Computed values

formula	symmetry	case	functional	result	experiment
triclinic Li2SnI4	No. 2	In on the Sn site, 1 out of 5	DFT-PBEsol	unit cell dimension a 4.367 Å; unit-cell parameter b 7.325 Å; c 8.148 Å; mean distance between the dopant and its 6 nearest neighbours 3.130 Å; per-atom volume change ΔV/V0 -0.814 %	-
orthorhombic cadmium metastannate (CdSnO3)	No. 62	Nb on the Sn site, 1 out of 8	DFT-r2SCAN	unit cell dimension a 5.615 Å; unit-cell parameter b 7.924 Å; c 5.492 Å; mean distance between the dopant and its 6 nearest neighbours 2.006 Å; per-atom volume change ΔV/V0 0.828 %	-
trigonal Ta2WN3	No. 143	Hf on the W site, 1 out of 6	DFT-r2SCAN	unit cell dimension a 5.185 Å; c 2.904 Å; mean distance between the dopant and its 6 nearest neighbours 2.198 Å; per-atom volume change ΔV/V0 0.698 %	-
chalcopyrite copper gallium diselenide	-	Cd on the Cu site, 1 out of 10	DFT-r2SCAN	unit cell dimension a 5.654 Å; c 11.23 Å; mean distance between the dopant and its 4 nearest neighbours 2.634 Å; per-atom volume change ΔV/V0 2.868 %	-
hexagonal TiMnGaC	No. 187	B on the C site, 1 out of 8	DFT-r2SCAN	unit cell dimension a 2.996 Å; c 12.78 Å; mean distance between the dopant and its 6 nearest neighbours 2.095 Å; per-atom volume change ΔV/V0 0.655 %	-
rhombohedral SrNi2TeO6	No. 146	-	DFT-r2SCAN	unit cell dimension a 5.324 Å; c 14.52 Å	-
wurtzite indium nitride	-	-	DFT-r2SCAN	unit cell dimension a 3.551 Å; c 5.728 Å; crystal density 6.839 g/cc; ⟨dNN⟩ 2.164 Å; shortest interatomic distance 2.164 Å	a = 3.545, c = 5.703 Å (wurtzite, 298 K), density = 6.81 g/cm³ (298 K)
tetragonal Ni4ZnAl3	No. 123	-	DFT-r2SCAN	unit cell dimension a 2.862 Å; c 11.42 Å; crystal density 6.765 g/cc; ⟨dNN⟩ 2.468 Å; shortest interatomic distance 2.454 Å	-